hydroxylated (101) face of α-cristobalite SiO2 with 4.9 OH nm⁻² present as single silanols, gain peak (mostly the O-H stretch of OH bonded to Si) in the infrared difference spectrum (after less before, reacting groups only, field normal to the surface, 20 cm-1 line width) of the step Hf-O-H* + ZrCl4 → Hf-O-ZrCl3* + HCl (earlier: HfCl4 binds at O-H and loses Cl as HCl, then H2O replaces the grafted group's Cl with OH, releasing HCl (three times)), 1.6 nm² cell
functional: r2SCAN+rVV10
remark: such values missed their lab check in r2SCAN+rVV10; the product may have lower forms
ω_harm: 3777 1/cm

otherwise H-passivated Si(001)-(2×1) surface, band of the Si-H stretch of SiH bonded to Ge and two Si (one mode per cell) at the reacting site after the step SiH4(g) → SiH3* + H* (at the two atoms of one dimer (bare Si and bare Ge)), 2.4 nm² cell
functional: rev-vdW-DF2
remark: the product may have lower forms
ω_harm: 2075 1/cm